First-principles data

Compound; Space group; Theory; Volume [Å³/atom]
ZrRhSb; F-43m; optB88-vdW; 21